At the HSE06-D3(BJ)//r2SCAN+rVV10 with a ωB97M-V cluster correction level, the reaction O-BCl2* + H2O2 → O-BCl(OOH)* + HCl (co-reactant's ligand exchange; following O-H* + BCl3 → O-BCl2* + HCl; the grafted B is bonded to one O of the surface) on (101)-oriented alpha-cristobalite SiO$_2$ with a silanol number of 4.9 OH/nm2 (all single silanols) (calculated in a cell of 1.63 square nanometers) (remark: r2SCAN+rVV10 missed its lab check on barriers) shows an activation barrier (from the adsorbed state) of 0.47 eV, a transition-state energy (relative to the separated reactants) of -0.30 eV, a reverse barrier (from the adsorbed products) of 0.55 eV and an overall barrier (largest rise from any state to a later one, desorption included) of 0.47 eV.

At the HSE06-D3(BJ)//r2SCAN+rVV10 level, the etch step (*Ge)2GeF2 → the surface without it + GeF2(g) (GeF2 leaving; once the site has reacted with 1 HF) on H-terminated Ge(111) (one H per surface Ge atom) (computational cell spanning 1.25 nm² in the surface plane) (remark: r2SCAN+rVV10 missed its lab check on barriers; the products lie above the transition state; the saddle covers only part of the step; the saddle may be that of another motion) shows an activation barrier of 1.62 eV and an overall barrier (largest rise from any state to a later one, desorption included) of 2.29 eV.

At the r2SCAN+rVV10 level, the etch step (*Si)2(*SiF)SiF + HF(g) → (*Si)2SiF2 + *SiHF (HF breaking the Si-Si dimer bond) on Si(100)-(2×1) slab fully F-capped at the dimers, one F per dimer atom (simulation cell with a 1.18 nm² cross-section parallel to the surface) (remark: this method missed its lab check on barriers) shows an activation barrier (from the adsorbed state) of 1.55 eV.

At the RPBE//r2SCAN+rVV10 level, the reaction N-H* + Si2H6 → N-SiH2(SiH3)* + H2 (first ligand exchange) on β-Si$_3$N$_4$(0001) surface with 6.0 NH$_2$/nm² and 6.0 NH/nm² (calculated in a cell of 1.50 square nanometers) (remark: r2SCAN+rVV10 missed its lab check on barriers) shows an activation barrier (from the adsorbed state) of 1.37 eV, a transition-state energy (relative to the separated reactants) of 1.81 eV, a reverse barrier (from the adsorbed products) of 1.92 eV and an overall barrier (largest rise from any state to a later one, desorption included) of 1.81 eV.